Simulation summary

Calculations on magnesium-doped tetragonal Hf₀.₅Zr₀.₅O₂ (P42/nmc), 3.12% of cation sites, with O vacancies on 1.56% (compensating) plus 1.56% (uncompensated) of O sites (unstressed, disorder represented by a single Zr₁₆Hf₁₅MgO₆₂ quasirandom cell) with r²SCAN+rVV10 yield a mean Bader charge of Mg of 1.77 e, a mean Bader charge of Hf of 2.73 e, a mean Bader charge of Zr of 2.62 e and a mean Bader charge of O of -1.37 e.
Calculations on antipolar orthorhombic (Pbca) HfO2 with Mg on 3.12% of the cation sites and compensating vacancies on 1.56% of the O sites (clamped to the polar phase's (001) plane at +2% biaxial strain, in its own lowest orientation, one quasi-random Hf31MgO63 cell) with r²SCAN+rVV10 yield a mean Bader charge of Mg of 1.77 e, a mean Bader charge of Hf of 2.73 e and a mean Bader charge of O of -1.37 e.
Calculations on Mg-substituted Pbca ZrO₂ (antipolar orthorhombic), Mg/(all cations) = 6.25%, compensating O vacancy site fraction = 3.12% (epitaxially strained to the (001) plane of the polar phase at 0% biaxial strain, in its own lowest-energy orientation, single Zr₃₀Mg₂O₆₂ SQS) with r²SCAN+rVV10 yield a mean Bader charge of Mg of 1.77 e, a mean Bader charge of Zr of 2.68 e and a mean Bader charge of O of -1.36 e.